Computed values

a-HfO2 (6.7 OH/nm²), reaction O-H* + HfCl4 → O-HfCl3* + HCl at a full inhibitor layer of butyltrihydroxysilane (bound by Si(nBu)(OH)3 + OH* → SiC4H11O3* + H2O; 4.2 per nm²), less one molecule per cell,, surface cell area 1.19 nm², p = 10 Pa / transition-state theory on optB88-vdW//r²SCAN+rVV10 (remark: not checked against measurements; from a constrained structure, not a true saddle; one patch of a glass that a learned potential made; the reference layer relaxed to a lower form; with estimated vibrations) / Arrhenius activation energy of the surface reaction starting from the adsorbed state at 250 °C 1.33 eV / common logarithm of the forward reaction rate coefficient (per second, from the adsorbed state) at 250 °C -0.6 / log10 γ (γ = reaction probability per collision) at 250 °C -2.2
bare tungsten(110), reaction Al(iBu)3 → C12H26Al* + H* (by C-H scission; Al(iBu)3 = triisobutylaluminium) at a full inhibitor layer of (dimethylamino)trimethylsilane (bound by SiMe3(NMe2) → SiC5H14N* + ½ H2; 2.0 per nm²), surface cell area 1.48 nm², p = 10 Pa / transition-state theory on optB88-vdW//r²SCAN+rVV10 (remark: not checked against measurements; the inhibitors move aside, over an unknown barrier; with estimated vibrations) / Arrhenius activation energy of the surface reaction starting from the adsorbed state at 250 °C 1.41 eV / common logarithm of the forward reaction rate coefficient (per second, from the adsorbed state) at 250 °C -1.8 / log10(k_rev/s⁻¹) at 250 °C 2.9 / log10 γ (γ = reaction probability per collision) at 250 °C -12.2
hydroxylated (0001) surface of wurtzite ZnO with 5.6 bridging OH groups per nm², reaction O-[C3H9Si]* + MoO2Cl2 → O-MoOCl2(O[C3H9Si])* at a full inhibitor layer of (dimethylamino)trimethylsilane (bound by SiMe3(NMe2) + H* → SiC3H9* + C2H7N; 2.8 per nm²), surface cell area 1.44 nm², p = 10 Pa / transition-state theory on optB88-vdW//r²SCAN+rVV10 (remark: not checked against measurements; from a constrained structure, not a true saddle; other bonds change too; the polar slab has an unscreened field; the top may be a constrained point on the way into the layer; with estimated vibrations) / Arrhenius activation energy of the surface reaction starting from the adsorbed state at 400 °C 1.16 eV / common logarithm of the forward reaction rate coefficient (per second, from the adsorbed state) at 400 °C 2.5 / log10(k_rev/s⁻¹) at 400 °C -3.1 / log10 γ (γ = reaction probability per collision) at 400 °C -12.3
TiN(100) (clean surface), reaction [C2H5S]* + Mo(CO)6 → [C2H5S]Mo(CO)5* + CO at a full inhibitor layer of ethanethiol (bound by EtSH → C2H5S* + ½ H2; 5.0 per nm²), surface cell area 1.78 nm², p = 10 Pa / transition-state theory on r²SCAN+rVV10 (remark: not checked against measurements; an unconfirmed saddle; its electronic state is in doubt; other bonds change too; with estimated vibrations) / Arrhenius activation energy of the surface reaction starting from the adsorbed state at 250 °C 1.43 eV / log₁₀ of the Arrhenius prefactor for the surface reaction starting from the adsorbed state, in s⁻¹, at 250 °C 10.6 / common logarithm of the forward reaction rate coefficient (per second, from the adsorbed state) at 250 °C -3.2
amorphous Si3N4 with 4.3 NH2 and 4.3 NH per nm², reaction N-H* + HfCl4 → N-HfCl3* + HCl at a full inhibitor layer of (3-aminopropyl)triethoxysilane (bound by APTES → SiC9H22NO3* + H*; 1.7 per nm²), less one molecule per cell,, 1.16 nm² cell, gas at 10 Pa / transition-state theory on optB88-vdW//r²SCAN+rVV10 (remark: not checked against measurements; an unconfirmed saddle; its edge-sharing tetrahedra may be unusually reactive; one patch of a glass that a learned potential made; the slab has a lower form; with estimated vibrations) / Arrhenius activation energy of the surface reaction starting from the adsorbed state at 250 °C 0.63 eV / common logarithm of the forward reaction rate coefficient (per second, from the adsorbed state) at 250 °C 7.1 / log10(k_rev/s⁻¹) at 250 °C 12.1 / log10 γ (γ = reaction probability per collision) at 250 °C 0.0
θ-TaN(0001) (full NH layer at the lattice positions of the next N), reaction N-H* + MoO2Cl2 → N-MoOCl2(OH)*, surface cell area 0.89 nm², p = 10 Pa / transition-state theory on optB88-vdW//r²SCAN+rVV10 (remark: r2SCAN+rVV10 missed its lab check on sticking probabilities; crowded by its periodic images; its electronic state is in doubt; the adsorbed molecule is an ion) / Arrhenius activation energy of the surface reaction starting from the adsorbed state at 250 °C 1.00 eV / common logarithm of the forward reaction rate coefficient (per second, from the adsorbed state) at 250 °C 2.4 / lg(rf / s⁻¹) per site, reverse reaction excluded, T = 250 °C -2.5
bare Cu(100), reaction Ru(EtCp)2 → C14H17Ru* + H* (by C-H scission; Ru(EtCp)2 = bis(ethylcyclopentadienyl)ruthenium) at a full inhibitor layer of butanethiol (bound by BuSH → C4H9S* + ½ H2; 5.9 per nm²), less one molecule per cell,, 1.01 nm² cell, gas at 10 Pa / transition-state theory on rev-vdW-DF2//r²SCAN+rVV10 (remark: not checked against measurements; a higher saddle may lie on the way; crowded by its periodic images; the reference layer relaxed to a lower form; with estimated vibrations) / Arrhenius activation energy of the surface reaction starting from the adsorbed state at 250 °C 2.36 eV / common logarithm of the forward reaction rate coefficient (per second, from the adsorbed state) at 250 °C -9.1
methylated a-SiO2 (SiOCH model) with 2.8 Si-CH3 and 1.4 OH per nm², reaction Co(CO)3(NO) → Co(CO)2(NO)* + CO at a full inhibitor layer of (dimethylamino)trimethylsilane (bound by SiMe3(NMe2) + H* → SiC3H9* + C2H7N; 0.7 per nm²), surface cell area 1.45 nm², p = 10 Pa / transition-state theory on rev-vdW-DF2//r²SCAN+rVV10 (remark: not checked against measurements; from a constrained structure, not a true saddle; one patch of a glass that a learned potential made; the slab may have a lower form; with estimated vibrations) / Arrhenius activation energy of the surface reaction starting from the adsorbed state at 250 °C 1.44 eV / common logarithm of the forward reaction rate coefficient (per second, from the adsorbed state) at 250 °C -0.6 / log10(k_rev/s⁻¹) at 250 °C 11.8 / log10 γ (γ = reaction probability per collision) at 250 °C -14.5